First-principles data

Sr2PtZn in P21/m by BEEF-vdW => density of electronic states g(E) within roughly 0.2 eV on either side of the Fermi level 0.547 states/eV per atom
cubic Ti2NbIn (110) surface in Fm-3m, film thickness 4.6 Å by DFT-PBEsol => density of electronic states g(E) within roughly 0.2 eV on either side of the Fermi level 1.437 states/eV per atom
WRhPt in I4mm, (110) surface, 7.8 Å film by DFT-PBEsol => density of electronic states g(E) within roughly 0.2 eV on either side of the Fermi level 0.963 states/eV per atom
PdAuNiSn2 in P3m1, (11-20) surface, 6.5 Å film by hybrid DFT (HSE06) (remark: doubtful) => density of electronic states g(E) within roughly 0.2 eV on either side of the Fermi level 0.309 states/eV per atom
tetragonal MgZrRh in P4/nmm by r2SCAN-L => density of electronic states g(E) within roughly 0.2 eV on either side of the Fermi level 0.542 states/eV per atom
hexagonal Zr2PtPdGa2 (11-20) surface in P-6m2, film thickness 8.9 Å by r2SCAN+SOC => density of electronic states g(E) within roughly 0.2 eV on either side of the Fermi level 0.765 states/eV per atom
orthorhombic La2Ru2Al in Immm by DFT (r2SCAN) => density of electronic states g(E) within roughly 0.2 eV on either side of the Fermi level 0.576 states/eV per atom
Nb2Ru3In in P4/mmm by BEEF-vdW => density of electronic states g(E) within roughly 0.2 eV on either side of the Fermi level 0.846 states/eV per atom
tetragonal Ir2PtNiAl4 (110) surface in P4mm, film thickness 8.3 Å by hybrid DFT (HSE06) (remark: doubtful) => density of electronic states g(E) within roughly 0.2 eV on either side of the Fermi level 0.281 states/eV per atom
Fe2Si in P-3m1, (11-20) surface, 7.8 Å film by SOGGA => density of electronic states g(E) within roughly 0.2 eV on either side of the Fermi level 0.968 states/eV per atom, spin polarisation of the electronic states near the Fermi level -8.06 %, maximum local spin moment 2.463 Bohr magnetons
tetragonal BaIr2As2 in I4/mmm by DFT-PBEsol => density of electronic states g(E) within roughly 0.2 eV on either side of the Fermi level 0.546 states/eV per atom
VSe5 in Cmcm, sheet, 1 layer by rVV10 (remark: doubtful: the k-mesh, or the interpolation on it, may be too coarse) => density of electronic states g(E) within roughly 0.2 eV on either side of the Fermi level 0.132 states/eV per atom
Nb6NiCu in I4/mmm, (100) surface, 11.6 Å film by HISS => density of electronic states g(E) within roughly 0.2 eV on either side of the Fermi level 0.786 states/eV per atom
cubic WAu (110) surface in Pm-3m, film thickness 18.1 Å by optB88-vdW => density of electronic states g(E) within roughly 0.2 eV on either side of the Fermi level 1.035 states/eV per atom
Y3ScAg2 in P4/mmm by HSEsol => density of electronic states g(E) within roughly 0.2 eV on either side of the Fermi level 0.800 states/eV per atom
tetragonal BaAg2Sb2 in P4/nmm by DFT (r2SCAN) => density of electronic states g(E) within roughly 0.2 eV on either side of the Fermi level 0.323 states/eV per atom
Pd6NiAl2, slab cut parallel to the (001) plane, t_film ≈ 12 Å, surface ∥ parent {110}_tet, In replacing the outermost Al by vdW-DF-cx => density of electronic states g(E) within roughly 0.2 eV on either side of the Fermi level 0.628 states/eV per atom
tetragonal MgIrZn2 (100) surface in I-4m2, film thickness 7.5 Å by DFT-PBEsol (remark: doubtful) => density of electronic states g(E) within roughly 0.2 eV on either side of the Fermi level 0.564 states/eV per atom
rhombohedral Pd2NiAu (11-20) surface in R-3m, film thickness 4.1 Å by HSE12s (remark: doubtful: the run may have ended in a false, metastable or unconverged electronic or spin state) => density of electronic states g(E) within roughly 0.2 eV on either side of the Fermi level 0.308 states/eV per atom, spin polarisation of the electronic states near the Fermi level -33.05 %, maximum local spin moment 1.411 Bohr magnetons
tetragonal VSiTe in P4/nmm, nanosheet, 1-layer by HSE06+D3(BJ) => density of electronic states g(E) within roughly 0.2 eV on either side of the Fermi level 0.387 states/eV per atom
tetragonal RhGa4 (001) surface in P-42_1c, film thickness 13.0 Å by hybrid DFT (HSE06) => density of electronic states g(E) within roughly 0.2 eV on either side of the Fermi level 0.224 states/eV per atom
trigonal BaSrPd2P2 in P-3m1 by r2SCAN+SOC => density of electronic states g(E) within roughly 0.2 eV on either side of the Fermi level 0.598 states/eV per atom
tetragonal Pd2Al (110) surface in I4/mmm, film thickness 14.5 Å by DFT (r2SCAN) => density of electronic states g(E) within roughly 0.2 eV on either side of the Fermi level 0.338 states/eV per atom
monoclinic Ti3Ta2C4 in C2/m by DFT-PBEsol => density of electronic states g(E) within roughly 0.2 eV on either side of the Fermi level 0.322 states/eV per atom, isotropic shear modulus μ (Hill approximation) 155.0 GPa, E_VRH 382.4 GPa, Hill-averaged Poisson ratio 0.234, longitudinal sound velocity v_l (polycrystalline) 7.030 km s⁻¹, v_t (polycrystal) 4.145 km s⁻¹